Calculated properties

Q: What does DFT (PBEsol) give for rhombohedral Li2 Mn1 O8 Ta3 in R3m (+3% uniaxial strain along [0001], other dimensions held)?
A: The density of states within about 0.4 eV of the Fermi level is 0.293 states/eV per atom, the spin polarisation near the Fermi level is 5.56 %, the largest spin moment on one atom is 4.171 μB, the energy relative to the unstrained cell is 4.311 meV/atom and the uniaxial stress, positive in tension is 4.476 GPa.